{"compound": "CuPt-ordered Ga2PAs", "system": "+3% uniaxial deformation along [0001]", "method": "PBEsol", "volume [Å³ per atom]": 22.2}
{"compound": "Ga4SbAs3", "space_group": "R3m", "method": "GFN1-xTB (tight binding)", "volume [Å³ per atom]": 25.3}
{"compound": "LiLaO2", "space_group": "C2/m", "method": "SCAN", "volume [Å³ per atom]": 17.7}
{"compound": "TiGeSi", "space_group": "F222", "system": "+1.5% uniaxial deformation along [100]", "method": "CHGNet 0.3.0 (machine-learned potential)", "volume [Å³ per atom]": 15.3}
{"compound": "AuPb4", "space_group": "Fd-3m", "method": "MS2", "volume [Å³ per atom]": 31.3}
{"compound": "La6CdInC2", "space_group": "P4/mmm", "system": "(110) biaxial strain, ε = +0.8%", "method": "MACE-MPA-0 (machine-learned potential)", "volume [Å³ per atom]": 28.0}
{"compound": "Hf2GeO6", "space_group": "Immm", "method": "PBE", "volume [Å³ per atom]": 10.5}
{"compound": "FeSi-type RuSi", "space_group": "P213", "method": "MACE-MPA-0 (machine-learned potential)", "volume [Å³ per atom]": 13.2}